Fe4Pd5Ag in P4/mmm
functional: r2SCAN
unscreened Drude plasma energy: 6.32 eV
smallest principal Drude plasma energy ħω_p: 5.80 eV
plasmonic figure of merit −ε′/ε″ at 633 nm: 0.32
absorptance averaged over the solar spectrum in the opaque limit: 34 %
luminous transmittance of a 10 nm thick film: 23 %
bandwidth of hyperbolic dispersion: 0.00 eV

Na3ScAs2Se6 in C2/m
functional: r2SCAN
electron effective mass along the b axis: 0.36 m0
electron effective mass m_e* at 2° from a: 0.38 m0
electron effective mass in a direction tilted 2 degrees from the perpendicular to the ab plane: 3.1 m0

Sc3Cr2Mn7 in C2
functional: r2SCAN
nearest-neighbour Cr–Mn distance: 2.49 Å
nearest-neighbour spacing d(Mn–Mn): 2.52 Å
nearest-neighbour Sc–Cr distance: 2.93 Å
nearest-neighbour Sc–Mn distance: 2.93 Å

Li7AmO6 in R3
functional: r2SCAN
in-plane (ab) electron effective mass: 3.6 m0
m_e*[001]: 1.5 m0

AlTa6C3S6 in C2/m
functional: r2SCAN
G: 81.8 GPa
Young's modulus (Y): 203 GPa
Poisson's ratio ν: 0.24
mass density: 9.13 g cm⁻³
incompressibility K: 129 GPa
Ranganathan–Ostoja-Starzewski anisotropy index: 0.38

Ba5Al5Ge in P-6m2
functional: r2SCAN
second-order elastic constant C11: 56.7 GPa
second-order elastic constant C12: 15.0 GPa
second-order elastic constant C13: 21.9 GPa
second-order elastic constant C33: 61.2 GPa
second-order elastic constant C44: 17.6 GPa

C15H12N2O2 in P2_1
functional: r²SCAN+rVV10
energy spacing of the two uppermost valence bands: 0.00 eV

BiMoO4F in P2_1/c
functional: r2SCAN
G: 27.7 GPa
Young's modulus (Y): 72.5 GPa
Poisson's ratio ν: 0.31
mass density: 6.07 g cm⁻³
incompressibility K: 62.9 GPa
Ranganathan–Ostoja-Starzewski anisotropy index: 0.45

Cs2HgP2S6 in R-3m
functional: r²SCAN+rVV10
heat of formation: -0.7 eV/atom

HfTiC in C2/m
functional: r2SCAN
ρλ figure of merit along the worst transport axis: 26.4 ×10⁻¹⁶ Ω m²

ZrNiPdAl in P-3m1
functional: r2SCAN
average Bader volume of Zr: 13.9 Å³
average Bader volume of Ni: 18.3 Å³
average Bader volume of Pd: 22.6 Å³
average Bader volume of Al: 8.4 Å³

Pb2MnReO6 in I4mm
functional: r²SCAN+U
number of electrons in occupied 5d states per Re atom: 4.1
VBM-referenced center of mass of the occupied Re 5d partial DOS: -6.05 eV
number of electrons in occupied 2p states per O atom: 4.9
VBM-referenced center of mass of the occupied O 2p partial DOS: -4.69 eV

Y4AsSe3 in I4/mmm
functional: r2SCAN
mean Bader effective charge Q_B of Y: 1.73 e
mean Bader effective charge Q_B of As: -2.05 e
mean Bader effective charge Q_B of Se: -1.62 e

K5PuO6 in C2/m
functional: r²SCAN+U
average Bader volume of K: 19.9 Å³
average Bader volume of Pu: 13.3 Å³
average Bader volume of O: 16.8 Å³

WMoBeB in Amm2
functional: r2SCAN
density of states at the Fermi energy: 0.39 per eV per atom

Na5Sm4Si4O16F in I-4
functional: r2SCAN
DOS effective mass m_d* of the conduction band: 0.52 m0
effective density of states at the conduction band edge at 300 K: 9.4e+18 cm^-3
E_CB2 − E_CB1: 1.00 eV
hole effective mass m_h*: 11 m0
hole DOS mass m_dh: 12 m0
hole effective density of states (Nv) at 300 K: 1.1e+21 cm^-3